crystal	case	method	remark	carbon 1s ionisation energy referred to the adsorbate-free surface's vacuum level after calibration against a single measured line [eV]
α-cristobalite SiO2(101) with 4.9 single silanols per nm²	C atom (in C12H15Hf; bonded to 3 H and C; one of 2 alike) of the adsorbed product of the step O-Hf(MeCp)2(OMe)* → O-HfH(MeCp)2* + H2C=O (earlier: Hf(MeCp)2Me(OMe) binds at O-H and loses Me as CH4), coverage 0.61 per nm²	HSE06 ΔSCF on r2SCAN+rVV10 geometries	its lab check passed, but had no case like this; the product may have lower forms	290.65